Simulation summary

1. Zr3Si3N8 in R3: PBEsol heat of formation -1.20 eV atom⁻¹
2. HfZrN2I2 in R3m, sheet, 1 layer: LDA (remark: doubtful: it includes the strain energy of another functional's geometry) heat of formation -2.01 eV atom⁻¹